[LDA] MoSSe, freestanding sheet, uniaxially strained in-plane by +0.8%, normal to a shortest lattice vector (remark: doubtful): ionization energy = 6.25 eV
[B3LYP] MgCd3Zn4O8 in Pm, +0.75% uniaxial strain along [001]: computed smallest direct gap = 2.192 eV